Computed values

KVSe2 (R-3m) | HSE06 | calculated smallest direct band-gap energy Eg,dir: 1.74 eV
KTiNbO5 (P21/m, #11) | HSE06 | calculated smallest direct band-gap energy Eg,dir: 4.64 eV [observed: KTiNbO5 (Pnma): band gap 3.6 eV (powder)]